Simulation summary

α-quartz SiO2(10-10) with 7.6 vicinal silanols per nm², band of the bend of OH bonded to Si (the lower in wavenumber of 2 such; one mode per cell) at the reacting site after the step O-H* + HfCl4 → O-HfCl3* + HCl, 1.3 nm² cell / rev-vdW-DF2 (remark: not checked against measurements; the product may have lower forms) / infrared intensity (per cell, field normal to the surface) 30 km/mol